compound	space group	functional	result
C4H4N2	Pna21	r2SCAN+rVV10	energy separation between the two highest valence bands 0.00 eV
Co$_{4}$MnTa	F$\bar{4}$3m	DFT-r2SCAN	interband ε$_{2}$ at 3 eV 17; interband ε$_{2}$ at 5 eV 9.8
Ag$_{2}$Au$_{8}$Sb	P4/mmm	DFT-r2SCAN	interband ε$_{2}$ at 0.5 eV 146; interband ε$_{2}$ at 0.75 eV 66; interband ε$_{2}$ at 1 eV 35; interband ε$_{2}$ at 1.25 eV 18; interband ε$_{2}$ at 1.5 eV 11; interband ε$_{2}$ at 2 eV 9.7
BaBeN$_{4}$Th$_{2}$	Cmcm	r2SCAN shifted to the HSE06 gap + spin-orbit coupling	calculated blueshift of the absorption onset from the bandgap 0.84 eV; direct-transition absorption onset at α = 10 × 10⁴ cm⁻¹ 3.37 eV; α$_{dir}$(589 nm) 0.21 per μm; theoretical maximum power conversion efficiency of a 0.5 μm thick solar cell from direct absorption 10.3 %
Cr2O3	R-3c	r2SCAN + spin-orbit coupling	orbital contribution to the Cr magnetic moment with spins oriented along the c axis -0.023 Bohr magnetons; Cr orbital moment for magnetization along the a axis -0.023 Bohr magnetons
Ca2ZrTiGe2O10	P-1	DFT-r2SCAN	elastic tensor component C$_{44}$ 71.1 GPa; elastic tensor component C$_{55}$ 75.9 GPa; elastic tensor component C$_{66}$ 66.0 GPa; elastic tensor component C$_{14}$ -5.6 GPa; elastic tensor component C$_{15}$ 33.6 GPa; elastic tensor component C$_{16}$ -37.3 GPa
Be$_{8}$NbW$_{3}$	P3m1	DFT-r2SCAN	free-carrier plasma energy without interband screening 3.53 eV; lowest principal unscreened plasma frequency 2.80 eV; lowest-energy plasmon 7.88 eV; fraction of incident sunlight absorbed by an opaque specimen 42 %; luminous transmittance T$_{lum}$ for a 10 nm thin film 18 %; spectral width of the hyperbolic regime 0.00 eV
Sr2Ir3AgGe4	P-4m2	DFT-r2SCAN	volume 19.4 Å³/atom